AcScO₃ (R3̄c, #167), V(Ac)× defect, supercell size: 40 atoms by optB88-vdW -> cell spin magnetic moment 2.927 Bohr magnetons, largest single-site spin moment (m_max) 0.171 Bohr magnetons
HfS3 (P21/m), Ga substituting for Hf, 1 in 8 by r2SCAN+rVV10 -> cell spin magnetic moment 1 Bohr magnetons, largest single-site spin moment (m_max) 0.142 Bohr magnetons